First-principles data

Formula & Symmetry & Case & Theory & Remark & Result \\
\hline
hydroxylated monoclinic ZrO2(001) surface (7.5 bridging OH/nm²) & - & N atom (in C6H18N3Zr; bonded to 2 C and Zr; one of 2 alike) of the adsorbed product of the step O-H* + Zr(NMe2)4 → O-Zr(NMe2)3* + HNMe2, adsorption density 0.93 nm⁻² & r²SCAN on r²SCAN+rVV10 geometries & the product may have lower forms & initial-state Bader charge of N (no core hole) -1.29 e; Bader atomic charge q(N) in the core-hole final state, hole charge counted -1.21 e; screening electrons gained by the adsorbate with the core hole (Bader count, which overstates charge transfer) 0.17 \\
reaction Ru(CH3)Cp(CO)2* → Ru(cyclo[CCHCHCHCH])(CH3)(CO)2* + H* on Ru(0001) precovered with 10.1 O per nm² & - & supercell area of 1.59 nm² & harmonic transition-state theory on r²SCAN+rVV10//rev-vdW-DF2 & the same calculation in rev-vdW-DF2 missed its lab check on clean surfaces' barriers; any barrier to entering the layer is left out; may be too fast, as any rise to the separated fragments isn't counted & log10 of the reactive uptake coefficient at 300 °C, excluding site blocking by the layer -2.7 \\
bare non-crystalline Al2O3 & - & C atom (in C3H9Si; bonded to 3 H and Si; one of 3 alike) of reacted SiMe3Cl (split into C3H9Si (on O) and Cl (on Al)), adsorption density 0.90 nm⁻² & PBEsol ΔSCF on r²SCAN+rVV10 geometries & not checked against measurements; one small patch, and a learned potential made the glass; other products may be lower & C 1s photoelectron line shift in binding energy, with C coordinated to 3 H and one Si in TMCS vapor set to zero -0.55 eV \\
AlN(10-10), with one F on each top Al and one H on each top N & - & surface F atom (bonded to Al, and to Mo of the adsorbate; level with the adsorbate-free surface's top heavy atom; one of 2 alike) beside intact adsorbed MoO2Cl2, adsorption density 1.08 nm⁻² & HSE06 ΔSCF on r²SCAN+rVV10 geometries & its lab check passed, but had no case like this & F 1s binding energy (referenced to the vacuum level of the adsorbate-free surface, calibrated to one measured line) 691.95 eV \\
single Pt adatom at a close-packed step on vicinal Au(100) & - & - & transition-state theory on PBEsol with r²SCAN+rVV10's prefactor & the same calculation in r2SCAN+rVV10 missed its lab check on barriers; the adatom is metastable, as it's lower once it enters or rearranges the surface; the prefactor is assumed, and may be tenfold off & step-down rate per path via exchange with a step-edge atom at 25 °C 1e+06 s⁻¹; step-down rate per path via exchange with a step-edge atom at 100 °C 2e+07 s⁻¹; step-down rate per path via exchange with a step-edge atom at 250 °C 5.6e+08 s⁻¹; step-down rate per path via exchange with a step-edge atom at 400 °C 3.6e+09 s⁻¹ \\
the reaction Co(iPr-amd)2* → Co(iPr-amd)* + iPr-amd* on Co/Si-terminated CoSi(100) precovered with 1.9 N(CH3)2 per nm² & - & 1.56 nm² cell, iPr-amd: N,N'-diisopropylacetamidinate & harmonic transition-state theory on RPBE//rev-vdW-DF2 & close to its periodic image, so may depend on the cell's size; the barrier may be far too high, as the path may not begin at the reactant's lowest pose; the surface itself rearranges; the layer rearranges into a higher form than its reference, and a lower one may exist; only an estimate, as no saddle converged; may be too fast, as any rise to the separated fragments isn't counted; may be bound too weakly, as this method favours another spin; the reactant is unbound in this method, so this means little & log₁₀ of the forward rate constant k_f (s⁻¹) at 200 °C -13.1; log₁₀ of the forward rate constant k_f (s⁻¹) at 300 °C -8.5; log₁₀ of the forward rate constant k_f (s⁻¹) at 400 °C -5.3 \\
zinc-blende BN & - & point defect N_B, net magnetization 1 μB (q = +1), 0 μB (q = 0) & HISS + one-dimensional multiphonon theory with HSE06 coupling & depends on where the coupling is taken; such values missed their lab check badly, and real capture can be far faster & hole capture cross-section σ_p at 300 K via direct multiphonon emission, defect charge q = 0 before capture 5e-23 cm² \\
an N vacancy near the interface of Al2O3 on Al0.25Ga0.75N(0001) & - & 3.5 Å into the Al0.25Ga0.75N from interface 2, the N face, (000-1), of Al0.25Ga0.75N against Al2O3, at a site bonded to 4 Ga & HISS & one site in one model; a metastable level in HSE06; not converged with the cell's size; the same calculation in HSE06 missed its lab check & E(+3/+2) − E_V, with E_V of Al0.25Ga0.75N 1.65 eV \\
aqueous conversion of [MoO(NO3)(OH)2(H2O)2] (distorted octahedral, doublet, ligand bound by 1 O) to [MoO(NO3)(OH)2(H2O)] (octahedral, doublet, ligand bound by 2 O) & - & balanced by liquid water; ligand, in any protonation state: nitrate & LC-ωPBE-D3(BJ)/SMD//B3LYP-D4 with no outer waters & not checked against measurements & standard Gibbs energy change (ΔG°, 25 °C) -3.8 kJ mol⁻¹ \\
Nb_Ta defect 3.3 Å beneath the Si-terminated (10-12) surface of TaSi2 & - & - & BEEF-vdW on rescaled rev-vdW-DF2 geometries & the same calculation in rev-vdW-DF2 missed its lab check on pure metals & Nb-for-Ta substitution energy vs. solid niobium and tantalum -0.21 eV; solute segregation energy (zero at the corresponding site 4.2 Å deep, negative where this site is more stable) 0.01 eV \\
GeSe with an amorphous structure & - & reaction Ge-Se + NH3 → Ge-NH2 + H-Se of one molecule with one Ge-Se bond, for one 2.51 Å Ge–Se bond selected for low product energy, attacked Ge coordinated by 3 Se, leaving Se by 2 Ge, Ge–Se–Ge angle 101° & r²SCAN+rVV10 & barely checked against measurements; a learned potential made the glass; probably about 0.2 eV too low, to judge by coupled cluster on molecules; the attacked bond doesn't fully break & E_TS (vs. free gas + empty glass) 1.41 eV; reaction barrier measured from the molecule's most stable state beside the bond 1.26 eV \\
amorphous In-Ga mixed oxide with a molar In-to-Ga ratio of 2:1 & - & Ga atom (bonded to 4 O; 3.60 Å from the defect) at an O vacancy holding one H (charge +1; as H on metal; the missing O was bonded to 4 In; nearest metals In at 2.2 Å, In at 2.2 Å, In at 2.5 Å, In at 2.6 Å and Ga at 3.6 Å) & DFT (r2SCAN) & not checked against measurements; a learned potential made the glass; without the cell's charged background, about 0.2 eV higher per unit of positive charge; with the core hole its sign may differ & initial-state Ga 1s binding energy relative to the average for gallium in the defect-free film -0.33 eV; Ga 1s binding energy shift without final-state effects, relative to the same atom in the absence of the defect -0.01 eV \\
α-quartz SiO2 & P3_221 & (Ge_Si + Mg_Si) complex, most favourable atomic arrangement for each defect charge & hybrid DFT (HSE06) & not checked against measurements & E(-/2-) - E_VBM 3.00 eV; d(E_T − E_V)/dp, -1/-2 level 9 meV/GPa; pressure coefficient of E_C − ε(-1/-2) 96 meV/GPa \\
gas-phase proton-transfer reaction MoO2(OH)Cl + H2O → MoO2(OH)2 + HCl & - & - & ωB97X-D3(BJ) & - & ΔS‡(298 K, 1 bar) relative to separated reactants on the singlet surface -154.2 J/(mol K); zero-point energy of the singlet transition state relative to the separated reactants -4.6 kJ mol⁻¹ \\
gas-phase dissociative electron attachment e⁻ + NbF4(OiPr) → NbF3(OiPr) + F⁻ & - & - & B2GP-PLYP-D3(BJ)//ωB97X-D3(BJ) & not checked against measurements & thermodynamic energy threshold E_thr at 0 K 2.09 eV \\
clean β-Si3N4(10-10) slab & - & surface N atom (bonded to 3 Si; 2.1 Å below the adsorbate-free surface's top heavy atom) beside intact adsorbed acetic acid, adsorption density 0.76 nm⁻² & PBEsol ΔSCF on r²SCAN+rVV10 geometries & its lab check passed, but had no case like this; at best metastable, as a reacted form is lower; a bond of the surface opens & N 1s binding energy (referenced to the vacuum level of the adsorbate-free surface, calibrated to one measured line) 403.17 eV; ΔBE(N 1s) vs. the substrate peak -0.49 eV \\